Calculated properties

## ZrO2 [Pca21], (110) surface, 10.9 Å film
HSE06 results
computed band gap: 5.17 eV
experimental value: bulk ZrO2 (phase not stated): band gap = 5.8 eV (indirect)

## CuInTeS [Cc]
optPBE-vdW results
volume: 26.6 Å^3/atom